Computed values

Within r²SCAN, the (1 0 0) facet of TaNb4Fe4P4 in I4/m, tetragonal is found to have a work function of 4.23 eV.

Within r²SCAN+rVV10, Ag2ScSbO5 in C2/c, monoclinic is found to have an energy of formation of -1.77 eV per atom.

Within r²SCAN, SrSc2O2 in P1, triclinic (treated as non-magnetic) is found to have a density of 3.26 g/cm³, a cohesive energy of 5.58 eV/atom and a states at Fermi level of 0.504 per eV per atom.

Within r²SCAN+U, Cu3NiO6 in P21/c is found to have a largest atomic moment of 0.93 μB, a magnetisation of 0.00 T and a lead of parallel spins over the best other order of -14 meV per magnetic atom.

Within r²SCAN, the (1 0 3) facet of Ba2SrCu3O7 in Pmmm, orthorhombic is found to have a work function of 5.07 eV.

Within r²SCAN, Lu2MoN4 in Fd-3m (no spin) is found to have an energy of formation of -1.26 eV per atom.

Within r²SCAN, GaMo3N5 in P-6m2 is found to have a calculated band gap of 0.00 eV.

ZnBeWMoN4 in Pm, monoclinic was studied in r²SCAN, where its bulk modulus equals 280 GPa.

AgAuRu2Se5 in Pca2_1, orthorhombic (treated as non-magnetic) was studied in r²SCAN+rVV10, where its density equals 8.95 g/cm³, its cohesive energy equals 4.10 eV/atom and its states at Fermi level equals 0.157 per eV per atom.

Within r²SCAN, RuO(OH) in Pmn2_1, orthorhombic is found to have a net moment of 0.25 μB per atom.

Within r²SCAN, the (100) surface of HfFeNi4 in F-43m is found to have a surface energy of 2.39 J/m².

Within r²SCAN, YTi3N5 in Cmcm is found to have a density of 5.23 g/cm³, a cohesive energy of 6.45 eV/atom and a states at Fermi level of 0.02 per eV per atom.